[PBEsol] CsRb2BiF6 (space group R3), ε_biax = +1% in the (0001) plane (remark: without LO-TO splitting): highest-frequency Γ mode without LO–TO splitting = 413 1/cm
[HSE06] Cd2Hg2Zn3Te7 (space group R3m) (remark: without LO-TO splitting): highest-frequency Γ mode without LO–TO splitting = 190 1/cm
[PBEsol] ZrNiCuAl (space group P-6m2): elastic stiffness constant C33 = 255.8 GPa, elastic stiffness constant C44 = 59.25 GPa, VRH Poisson's ratio = 0.299, longitudinal sound speed in the polycrystalline material = 5.987 km s⁻¹, S-wave velocity of the polycrystalline material = 3.205 km s⁻¹, Debye temperature from elastic constants = 435.7 K
[PBEsol] CuF3 (space group R-3c), +1.2% biaxial strain in the (10-10) plane: energy relative to the unstrained structure = 1.110 meV/atom, mean in-plane stress (negative in compression) = 1.242 GPa
[r²SCAN+rVV10] Ti2Mn2Ru (space group R-3m) (remark: doubtful): near-Fermi-level density of states (DOS, window half-width ≈ 0.2 eV) = 0.868 states/eV per atom, degree of spin polarisation around EF = -33.79 %, maximum local spin moment = 3.497 μ_B
[PBEsol] Mo3In (space group Cmmm): near-Fermi-level density of states (DOS, window half-width ≈ 0.2 eV) = 0.652 states/eV per atom, avg. Fermi velocity vF = 4.912 10⁵ m/s, isotropically averaged Drude plasma energy = 5.639 eV, ρ0λ averaged over transport directions = 9.017 10⁻¹⁶ Ω m²
[PBEsol] BaRhNiGa2 (space group I-4m2): lowest zone-centre optic mode frequency (negative when imaginary) = 97.77 1/cm, phonon contribution to the basal-plane electrical resistivity at 300 K = 30.73 μΩ cm, ρc (phonon-limited, 300 K) = 20.45 μΩ cm, electron-phonon coupling strength λ = 0.357, electronic mean free path ℓ at 300 K = 7.107 nm
[HISS] ScGaZnO4 (space group R3m), ε_biax = -0.75% in the (0001) plane: calculated direct band gap = 5.141 eV
[N12-SX] CaAlPO (space group P63mc): calculated electronic band gap = 3.21 eV
[WC] antiperovskite Sr3SnO: calculated electronic band gap = 0.00 eV
[r2SCAN] Cu2Ga3 (space group P-3m1), uniaxial [0001] strain of +1.5%: unit-cell edge length a = 4.138 angstrom, c lattice constant = 5.069 angstrom, density = 7.429 g/cc, mean NN distance = 2.488 angstrom, minimum first-shell distance around Cu = 2.484 angstrom, longest Cu–X distance (X = first-shell neighbor) = 2.824 angstrom
[PBEsol] Zn2OSe (space group I-42d): enthalpy of formation = -0.98 eV atom⁻¹